Simulation summary

Formula & System & Functional & Remark & Energy of the heaped or upright form less the flat-lying form [eV] \\
\hline
Al_4 cluster on uncovered β-Mo$_2$N(001) & unreacted adsorbed state & RPBE & the same calculation in r2SCAN+rVV10 missed its lab check & 0.84 \\
Bi_6/c-TaN(100) (clean surface, distorted cubic substrate) & unreacted adsorbed state & PBEsol & the same calculation in r2SCAN+rVV10 missed its lab check; a larger cell may hold a lower, longer shape; a soft, vacancy-free slab, unlike the real crystal & 0.68 \\
4-atom nickel nucleus on α-cristobalite SiO$_2$(101) bearing 4.9 single (non-geminal) silanols per nm² & unreacted adsorbed state & HSE06+D3(BJ)//r2SCAN+rVV10 & the same calculation in r2SCAN+rVV10 missed its lab check; may include a change of the surface itself; rests on an intact structure that is metastable against reacting with the surface; the program warned about an electronic state; the flat form isn't level & 0.31 \\
In3 cluster on Mo(110) & unreacted adsorbed state & RPBE & the same calculation in r2SCAN+rVV10 missed its lab check & 1.02 \\
Al 5-mer on monolayer hexagonal BN & unreacted adsorbed state & PBEsol & the same calculation in r2SCAN+rVV10 missed its lab check & -0.03 \\
copper cluster (n = 6) on a bare MgO(100) substrate & unreacted adsorbed state & rev-vdW-DF2 & the same calculation in r2SCAN+rVV10 missed its lab check; the flat form isn't level & -0.39 \\
platinum cluster (n = 6) on a bare alpha-phase Al$_2$O$_3$(0001) substrate & unreacted adsorbed state & PBEsol & the same calculation in r2SCAN+rVV10 missed its lab check; the flat form may be barely stable, or a saddle; the flat form isn't level & -0.10 \\
molybdenum cluster (n = 6) on a bare AlN(10-10) substrate & unreacted adsorbed state & r2SCAN+rVV10 & this method missed its lab check; a larger cell may hold a lower, longer shape; the flat form isn't level & 0.89 \\
copper cluster (n = 3) on a bare GaN(10-10) substrate & unreacted adsorbed state & rev-vdW-DF2 & the same calculation in r2SCAN+rVV10 missed its lab check & 0.84 \\
a 4-atom Sb cluster on Si(111), with one CH3 on each top Si atom & unreacted with the surface & rev-vdW-DF2 & the same calculation in r2SCAN+rVV10 missed its lab check & -1.76 \\
Pt_2 cluster on the clean wurtzite ZnO(10-10) surface & unreacted adsorbed state & HSE06+D3(BJ)//r2SCAN+rVV10 & the same calculation in r2SCAN+rVV10 missed its lab check & 1.06 \\
Mo6 cluster on Cu(111) & unreacted adsorbed state & RPBE & the same calculation in r2SCAN+rVV10 missed its lab check; a larger cell may hold a lower, longer shape; rests on an intact structure that is metastable against reacting with the surface & 0.10 \\
In_4 cluster supported on a WSe$_2$ monolayer & unreacted adsorbed state & r2SCAN+rVV10 & this method missed its lab check & 0.72 \\
cluster of 2 Co atoms on TiN(111) where the next N layer is replaced in full by O & unreacted adsorbed state & RPBE & the same calculation in r2SCAN+rVV10 missed its lab check; its magnetic state differs between methods; an idealized termination & 0.04 \\
aluminum cluster (n = 6) on a bare InP(110) substrate & unreacted adsorbed state & HSE06+D3(BJ)//r2SCAN+rVV10 & the same calculation in r2SCAN+rVV10 missed its lab check; may include a change of the surface itself; rests on an intact structure that is metastable against reacting with the surface; the program warned about an electronic state; the flat form isn't level & 0.25 \\
Rh_6 cluster on a 1T-PtSe$_2$ monolayer & unreacted adsorbed state & r2SCAN+rVV10 & this method missed its lab check; rests on an intact structure that is metastable against reacting with the surface; the flat form isn't level & -0.45 \\